Simulation summary

When a Ga atom (bonded to 5 O at 1.90 to 2.11 Å) in non-crystalline InGaZnO4 (defect-free quenched configuration #4) is calculated with r2SCAN meta-GGA (remark: such values missed their lab check; a learned potential made the glass), the ⁷¹Ga quadrupole coupling constant (C_Q) is -10.3 MHz and the asymmetry parameter of the nuclear quadrupole interaction is 0.83.

When H2O adsorbed on a full inhibitor layer of HCOOH (bound by HCOOH → CHO2* + ½ H2; 6.7 per nm²) on clean Cu(111) (1.48 nm² surface unit cell) is calculated with rev-vdW-DF2//r²SCAN+rVV10 (remark: r2SCAN+rVV10 missed its lab check on layers' densities and losses; includes a rearrangement of the surface), the molecular ΔE_ads (negative for binding) is -0.58 eV.

We ran r²SCAN+rVV10 on aniline adsorbed on hydroxylated monoclinic HfO2(-111), with 2.3 terminal OH, 2.3 bridging OH and 2.3 H2O per nm² (coverage 0.76 per nm², intact) and found that its shortest bond from adsorbate N to surface Hf is 2.46 Å, its shortest hydrogen bond donated by the adsorbate's N-H group, H···O distance is 2.15 Å, its largest change in C–N bond distance upon adsorption is 0.033 Å and its largest change in N–H bond distance upon adsorption is 0.012 Å.

We ran r²SCAN ΔSCF on an O atom (of a hydroxyl; neighbours Zn at 2.01 Å (which has 4 O), Zn at 2.03 Å (4 O), Zn at 2.10 Å (4 O); H at 0.977 Å; 0.98 Å from the defect) at interstitial H (charge -1; as a hydroxyl; nearest metals In at 2.3 Å, Zn at 2.4 Å, Zn at 2.5 Å, Zn at 2.5 Å and Zn at 2.6 Å) in amorphous indium-zinc oxide (1:5 In:Zn) (remark: a learned potential made the glass; metals trap two of the electrons, and in HSE06 such forms are almost never as stable as charge +1; without the cell's charged background, about 0.2 eV higher per unit of positive charge) and found that its ΔE_B(O 1s) with respect to the pristine-film O average is 1.47 eV.

We ran ωB97M-V//r²SCAN+rVV10 on the reaction AlI* + F* + SiI4(g) → AlI2* + SiFI3(g) at a top Al atom (originally bonded to 3 F and 3 O) on (0001) surface of fluorinated α-Al2O3, 10.2 F atoms/nm² (rebuilt surface, 1.37 nm² simulation cell) (remark: not checked against measurements; a state may be metastable; the starting site has a lower form; the surface has many rebuilt forms, and lower ones may exist) and found that its reaction energy for uptake of the ligand is -0.23 eV.

When electron-impact ion-pair formation from gas-phase GeF2Br giving GeFBr⁺ and F⁻ is calculated with PBE0-D3(BJ)//ωB97X-D3(BJ) (remark: not checked against measurements), the 0 K thermochemical threshold energy is 10.14 eV.

When the gas-phase dissociation TiH2Cl2 → TiHCl2 + H is calculated with ωB97M-V//ωB97X-D3(BJ) (remark: not checked against measurements), the dissociation energy at 0 K is 2.13 eV.

When an In atom (bonded to 4 O; 3.77 Å from the defect) at an O vacancy holding one H (charge +1; as H on metal; the missing O was bonded to 3 In; nearest metals In at 2.2 Å, In at 2.2 Å, In at 2.3 Å, In at 3.8 Å and In at 3.8 Å) in non-crystalline In2O3 is calculated with r2SCAN meta-GGA (remark: such values missed their lab check, which had only other elements; a learned potential made the glass), the ¹¹⁵In quadrupolar coupling constant C_Q is -241 MHz and the asymmetry parameter of the nuclear quadrupole interaction is 0.56.

We ran HSE06 hybrid DFT on a complex of a carbon-for-oxygen substitution and an aluminum-for-zirconium substitution in monoclinic HfZrO4 (space group #7) (alloy with ordered site occupancies, energetically preferred defect structure taken separately for each charge) (remark: the pair may not be bound; the supercell may bias an open shell's anisotropy; its two charges lie on unlike sites or axes; not checked against measurements) and found that its (0/-3) charge transition level above the VBM at -1.5% hydrostatic volume change is 3.671 eV, its (0/-3) charge transition level above the VBM at +1.5% hydrostatic volume change is 3.625 eV, its thermodynamic transition level ε(0/-3) relative to the valence band maximum under -2% biaxial strain in the (001) plane is 3.690 eV, its thermodynamic transition level ε(0/-3) relative to the valence band maximum under +2% biaxial strain in the (001) plane is 3.590 eV, its (0/-3) charge transition level above the VBM at -1% strain under uniaxial stress along [100] is 3.640 eV and its (0/-3) charge transition level above the VBM at +1% strain under uniaxial stress along [100] is 3.647 eV.

We ran r2SCAN meta-GGA on a periodically ordered alloy containing 1 Sc_Al per 2 Al lattice sites in AlN (space group #186) (hexagonal wurtzite, P3m1-symmetric AlScN2 cell with no net charge, containing pure Sc (0001) atomic layers, stretched along [0001], free of lateral and shear stress) (remark: not checked against measurements; earlier instabilities weren't tested) and found that its theoretical tensile strength, taken at the first true-stress peak is 30.7 GPa, its engineering tensile strain at peak stress is 20 % and its change in ideal tensile strength relative to the pure host is -28.1 %.

We ran LAK ΔSCF on r²SCAN geometries on an O atom (neighbours Ga at 1.83 Å (which has 4 O), Ga at 1.85 Å (4 O), Ga at 2.05 Å (6 O)) in amorphous In-Ga-Zn-O (In:Ga:Zn = 1:3:6) (defect-free quenched configuration #3) (remark: not checked against measurements; a learned potential made the glass) and found that its ΔE_B(O 1s) with respect to the pristine-film O average is 0.45 eV.

We ran ωB97M-V//ωB97X-D3(BJ) on electron-attachment-induced SiH3 loss from gas-phase Si(SiH3)F2 giving SiF2⁻ (remark: not checked against measurements) and found that its 0 K thermochemical threshold energy is 0.84 eV.